At the DFT-r2SCAN level, Pt₂NiV (space group #139) shows a 3d-projected local density of states at the Fermi level per eV per vanadium atom of 1.30, a 3d-projected local density of states at the Fermi level per eV per nickel atom of 0.90 and a 5d-projected local density of states at the Fermi level per eV per platinum atom of 0.37.